DFT results

r2SCAN+SOC gives a Li dopant on a Mg site in Mg2AuAg intermetallic in Fm-3m, no. 225 (1 out of 16) (remark: doubtful: it includes the strain energy of another functional's geometry) a substitution energy of 0.1 eV.
HSE06 predicts that AuPdCo2La4C2 in I4/mmm, no. 139 has a formation enthalpy of -0.4 eV/atom.
r²SCAN gives a (110)-oriented surface of VRh3Ga2 intermetallic in P4/mmm, no. 123 (8.0 Å thick layer) a surface energy σ of 1.8 J/m².
HSE06 predicts that a neutral vacant O site (site 2 of 4) in MnBa2As2O8 in P-1, no. 2 (supercell size: 26 atoms) has a calculated largest energy gap near the Fermi level of 3.710 eV, a calculated E_gap (HOMO-LUMO) of 3.710 eV, a cell spin magnetic moment of 10 μ_B and a maximum atom-resolved spin moment of 4.365 μ_B.
Stillinger-Weber (force field) predicts that Hg3ZnCd4Se4Te4 in Cm, no. 8 has a mean atomic volume of 30 Å³ per atom.
r2SCAN+D3(BJ) predicts that Sb3AsS6 in Pmc2_1, no. 26 has a calculated minimum direct band gap of 1.061 eV.
PBEsol predicts that Au7In2Ga2 intermetallic in C2/m, no. 12 has a formation enthalpy of -0.1 eV/atom.
PET-OMAD-S (machine-learned potential) predicts that the (11-20) AlInPSb surface in P3m1, no. 156 (8.5 Å thick layer) has a surface energy σ of 0.5 J/m².
OFR2 gives a neutral O vacancy (site 1 of 6) in Ta2NbVO10 in Amm2 (28-atom cell) a cell spin magnetic moment of 2 μ_B and a maximum atom-resolved spin moment of 0.866 μ_B.
v2-sregTM predicts that TiW3 in R-3m has a near-Fermi-level density of states (DOS, window half-width ≈ 0.2 eV) of 0.890 states/eV per atom and a mean Fermi velocity ⟨vF⟩ of 4.598 10⁵ m/s.
PBEsol gives a Li dopant on a Ge site in titanium germanide (Ti5Ge3) in P6_3/mcm, no. 193 (x_Li = 16.7%) a near-Fermi-level density of states (DOS, window half-width ≈ 0.4 eV) of 0.896 states/eV per atom.
r²SCAN predicts that the (110) CsCl-type AgLa surface (13.3 Å thick layer) has a work function φ of 2.9 eV.
r²SCAN gives a S dopant on a P site in ordered AlP0.2Sb0.8 in Cm, no. 8 (1 out of 5) a unit-cell edge length a of 7.370 Å, a unit-cell edge length b of 21.32 Å, a cell parameter along the c axis of 4.310 Å, a mean dopant-site bond length (CN = 4) of 2.509 Å and a per-atom volume change ΔV/V0 of 0.159 %.
rVV10 predicts that a neutral vacant Cs site in cesium silver fluoride (CsAgF3) in Cmmm, no. 65 (supercell size: 30 atoms) has a near-Fermi-level density of states (DOS, window half-width ≈ 0.4 eV) of 0.247 states/eV per atom.
PET-MAD-S 1.6 (machine-learned potential) gives rubidium sodium mercury fluoride (Rb2NaHgF6) in I4/m, no. 87 a formation enthalpy of -2.4 eV/atom.
HSE06 gives palladium silver thallium chloride (PdAgTl2Cl6) in Fm-3m, no. 225 a near-Fermi-level density of states (DOS, window half-width ≈ 0.4 eV) of 0.234 states/eV per atom.
r²SCAN gives a neutral Nb vacancy (next to 12 Co, 1 Nb and 3 Ta) in TaNb2WCo8 in P3m1 (36-atom cell) a near-Fermi-level density of states (DOS, window half-width ≈ 0.4 eV) of 1.058 states/eV per atom, a spin polarization around the Fermi energy of -25.88 %, a cell spin magnetic moment of 38.88 μ_B and a maximum atom-resolved spin moment of 1.727 μ_B.
r²SCAN gives a neutral Y-on-Na antisite defect (site 1 of 2) in sodium yttrium scandium selenide (Na2YScSe4) in P2/m, no. 10 (32-atom supercell, elemental reference states) an energy of formation of -0.2 eV.
r²SCAN predicts that a Sr dopant on a Ca site in barium calcium iridium nitride (BaCaIr2N2) in P-4m2, no. 115 (1 out of 4) has a unit-cell edge length a of 3.756 Å, a cell parameter along the c axis of 7.993 Å, a mean dopant-site bond length (CN = 4) of 2.644 Å and a per-atom volume change ΔV/V0 of 1.516 %.
r2SCAN+D3(BJ) predicts that a neutral Ag vacancy (site 1 of 2) in Au4Ag3Al in P4/mmm (32-atom cell) has a near-Fermi-level density of states (DOS, window half-width ≈ 0.4 eV) of 0.274 states/eV per atom.
r2SCAN+SOC predicts that a (10-11)-oriented surface of RuPt intermetallic in R-3m, no. 166 (7.0 Å thick layer) (remark: doubtful: it includes the strain energy of another functional's geometry) has a surface energy σ of 2.3 J/m².
LDA gives CaZn intermetallic in Pm-3m, no. 221 a near-Fermi-level density of states (DOS, window half-width ≈ 0.2 eV) of 0.689 states/eV per atom and a mean Fermi velocity ⟨vF⟩ of 6.003 10⁵ m/s.
r2SCAN+SOC gives In substituting for Sn (site 1 of 2) in LaRh4Sn6 in I-42m (1 in 18) (remark: doubtful: it includes the strain energy of another functional's geometry) a substitution energy of -0.3 eV.
PET-OMat-S (machine-learned potential) predicts that a neutral Al-on-Pt antisite defect in Co2PtNiAl4 intermetallic in R-3m, no. 166 (32-atom supercell, elemental reference states) has an energy of formation of 2.3 eV.